* Cr2GeC (chromium germanium carbide) in Pmmn, orthorhombic, (001) surface plane: r²SCAN E_surf 0.57 J/m²